α-alumina, Si dopant on an O site (Si_O)
functional: r2SCAN
nearest-neighbour Si–Al distance, charge state -2: 2.09 Å
Δr(Si) from the lattice site, q = -2: 0.27 Å

aluminum antimonide, Si at an interstitial site (Siᵢ)
functional: r2SCAN+rVV10
nearest-neighbour Si–Al distance, charge state -2: 2.33 Å

zinc-blende AlP in F-43m, Si on P's site
functional: r2SCAN
nearest-neighbour Si–Al distance, charge state 0: 2.39 Å
Δr(Si) from the lattice site, q = 0: 0.08 Å

aluminum arsenide, Si dopant on an As site (Si_As)
functional: DD-RSH-CAM
nearest-neighbour Si–Al distance, charge state 0: 2.42 Å
Δr(Si) from the lattice site, q = 0: 0.06 Å